Computed values

crystal  space group  system  theory  remark  change in the rigid work of separation per Pb atom (from the pure crystal's) [eV]  peak traction (in rigid separation) [GPa]  relative change in the peak traction (from the pure crystal's) [%]
Si  Fd-3m  cleavage along a (111) plane doped with Pb at Si sites, 1.95 Pb atoms/nm² (1 per 4 primitive surface cells), charge-neutral supercell, cleaved between atomic layers 2.36 Å apart  DFT-r2SCAN  not checked against measurements  -0.66  20.8  -6.7